Computed values

* SrRhHgGa2 (P4/mmm): DFT-PBEsol single-crystal elastic constant C33 184.7 GPa, single-crystal elastic constant C44 1.18 GPa, ν_VRH 0.371
* Fe7Pd2 (P-3m1, no. 164): DFT-PBEsol magnetic moment per atom 2.17 μB per atom
* Pt3Se (Cmcm, no. 63): rMGGAC density of states within about 0.2 eV of the Fermi energy 0.599 states/eV per atom
* Cd2GeLa2 (Cmcm, no. 63): DFT-r2SCAN heat of formation -0.58 eV/atom
* C20H14F4O4 (P-1), at 1 GPa: CHGNet 0.3.0+D3(BJ) (machine-learned potential) (remark: without LO-TO splitting) highest-frequency Γ mode without LO–TO splitting 3416 cm-1
* KO3Ru (Pm-3m, no. 221): rev-vdW-DF2 volume 11.7 Å3/atom
* MoNbPt6 (P4/mmm, no. 123): DFT-PBEsol density 18.46 g/cm3, mean nearest-neighbour distance 2.782 angstrom, lattice constant a 3.941 angstrom, c 7.871 angstrom, average nearest-neighbor distance at the 12-coordinate Mo site 2.788 angstrom
* Al2CoSn (P63/mmc, no. 194): SevenNet-l3i5 (machine-learned potential) single-crystal elastic constant C11 -131.3 GPa, single-crystal elastic constant C12 382.4 GPa, single-crystal elastic constant C13 69.48 GPa, single-crystal elastic constant C33 140.3 GPa, single-crystal elastic constant C44 3.06 GPa